DFT results

When the cation-first In2AsSb/InAs interface with InAs under +0.25% strain is calculated with VASP (PBE) (remark: positive if it keeps its carrier in the second material), the valence band offset is -0.416 eV and the conduction band offset is 0.183 eV.

When Cs2S (R-3m) is calculated with HSE06, the computed least direct gap is 3.46 eV.

When SnTeO5 (C222_1) is calculated with r2SCAN, the net magnetic moment is 0.0 μB per atom.

We ran r2SCAN on Cu7Hg2Ga7Cl32 (P1) and found that its net magnetic moment is 0.0 μB per atom.

When Ra2ZnAs2 (100) (Ibam) is calculated with HSE06, with the vacuum from r2SCAN+rVV10, the ionisation energy by HSE06 is 2.68 eV and the electron affinity by HSE06 is 1.44 eV.

When LaAlN2 (I-42d) is calculated with HSE06, the computed band gap is 3.2 eV.

We ran r2SCAN on Tc2P3 (C2/m) and found that its formation energy is -0.6 eV per atom.

When ThTlPb4 (001) (P4/mmm) is calculated with r2SCAN+rVV10, the surface energy is 0.4 J/m².